DFT results

| crystal | space group | functional | magnetization M [Bohr magnetons per atom] |
|---|---|---|---|
| Tl<sub>2</sub>Si<sub>2</sub>O<sub>5</sub> | Pbcn, no. 60 | r2SCAN | 0.00 |
| PtGeS | P213 | r²SCAN+rVV10 | 0.00 |
| LiSc2F7 | I-4m2 | r2SCAN | 0.00 |
| Li<sub>2</sub>In<sub>3</sub>Ge<sub>3</sub> | R-3m, no. 166 | r2SCAN | 0.00 |